When cyclo[CCCH2CH2CCHCH2CH]_ads → cyclo[CCCH2CH2CCCH2CH]_ads + H_ads at the iridium (111) surface is calculated with r²SCAN+rVV10//rev-vdW-DF2 (remark: not checked against measurements), the ΔE_rxn (species adsorbed separately) is -0.18 eV.
When O_i–O_i in beta-silicon nitride (charge -1, C1 symmetry, atom: the defect's N, with 1 N and 2 Si as neighbours) is calculated with DFT (r2SCAN), the largest principal self-force constant with all other atoms frozen is 53.4 eV/Å², the intermediate principal value of the onsite force-constant tensor Φii (all other atoms clamped) is 21.0 eV/Å² and the on-site force constant along the softest direction (all other atoms fixed) is 10.0 eV/Å².
We ran hybrid DFT (HSE06) on vanadium on the molybdenum site in 2H-molybdenum disulfide (remark: this method missed its lab check) and found that its most positive thermodynamically stable charge state is 0.00 e and its lowest stable defect charge state is -1 e.
When interstitial O in monoclinic HfO2 [P21/c] (charge -1, spin 1/2, about C1 symmetry, nucleus: O with 1 O at 2.03 Å and 3 Hf at 2.08 to 2.20 Å, 2.03 Å from the atom with the most spin) is calculated with hybrid DFT (HSE06) (remark: this charge is never the stable one), the p-projected spin magnetization within the atom's PAW sphere is 0.329 electrons.
When inward diffusion of H at the Al-terminated RuAl(100) surface (1.4 H atoms/nm², from its most stable site on the surface to that up to 2.15 Å deep) is calculated with BEEF-vdW on rescaled rev-vdW-DF2 geometries (remark: not checked against measurements), the overall energy barrier without zero-point correction is 1.44 eV.
When the SiH3⁺ + GeH2 + 2e⁻ fragmentation channel of gas-phase GeH2(SiH3) under electron impact is calculated with PBE0-D3(BJ)//ωB97X-D3(BJ) (remark: not checked against measurements), the thermodynamic threshold (T = 0 K) is 10.38 eV.
When perovskite-phase SrTiO3 ((001) film at -3% biaxial strain, space group I4cm, pseudocubic axes a ≤ b) is calculated with DFT (PBEsol) (remark: not checked against measurements; the cell is polar, so this may be a frozen ferroelectric's response; omits the quantum motion that keeps real SrTiO3 non-polar), the formal-charge ionic polarization is 21.0 μC/cm².
We ran PBE0-D3(BJ)/SMD//B3LYP-D4 on the aqueous cleavage of the Si-N bond of SiH-NH at a corner of the cage Si4(NH)6, whose other corners bear H (a cluster model of silicon nitride) by F⁻ (3 further explicit waters, etchant at 1 mol/L, associative path) (remark: this method missed its lab check; in ωB97M-V/SMD it lies below a neighboring minimum, so is no barrier from that side) and found that its Gibbs free energy change from the isolated reactants to transition state 3 (silicon–nitrogen bond scission) at 25 °C is 30.6 kJ mol⁻¹.